compound  space group  system  method  substitutional energy [eV]
Al1 Ga1 Mg6  P4/mmm  Pb(Al), 1 in 4  DFT (r2SCAN)  -0.38
A15 Nb3Al  Pm-3n  Fe substituting for Nb, 1 in 24  DFT-PBEsol  0.21